[r2SCAN meta-GGA] Fe₄CoAl₄Si (Pm, monoclinic): E_form = -0.27 eV atom⁻¹
[r2SCAN+U+rVV10] Sn₃VO₅ (C2/m, monoclinic): E_form = -1.79 eV atom⁻¹
[r2SCAN+rVV10] MgMnFeS3 (P4/nmm): E_form = -0.89 eV atom⁻¹
[r2SCAN+rVV10] Sc2Te2S (Pbcn): E_form = -1.62 eV atom⁻¹
[r2SCAN meta-GGA] Fe3Ni13 (P-6m2): E_form = -0.08 eV atom⁻¹
[r2SCAN meta-GGA] La₅Cu₂As (P2₁/c, monoclinic), spin polarization neglected: E_form = -0.47 eV atom⁻¹
[r2SCAN meta-GGA] Ni₃PdP₂ (P6̄2m, hexagonal): E_form = -0.48 eV atom⁻¹
[r2SCAN+rVV10] MoMnIr₆ (P6̄m2, hexagonal): E_form = -0.29 eV atom⁻¹
[r2SCAN meta-GGA] AlRuO₄ (P4̄2₁m, tetragonal): E_form = -1.99 eV atom⁻¹
[r2SCAN meta-GGA] Ti15Mn8Co8Ga (R3m): E_form = -0.26 eV atom⁻¹
[r2SCAN+U] TiTaO₄ (Pmma, orthorhombic): E_form = -3.14 eV atom⁻¹
[r2SCAN meta-GGA] Ho3Mn3Fe8B4 (P6/mmm): E_form = -0.24 eV atom⁻¹
[r2SCAN meta-GGA] La2Fe3Sn5 (Pmma): E_form = -0.40 eV atom⁻¹
[r2SCAN+rVV10] Mn2GeSe5 (Pm): E_form = -0.55 eV atom⁻¹
[r2SCAN meta-GGA] Lu₂B₄O₉ (C2, monoclinic): E_form = -2.96 eV atom⁻¹
[r2SCAN meta-GGA] ScGa₂N₃ (Imm2, orthorhombic): E_form = -1.03 eV atom⁻¹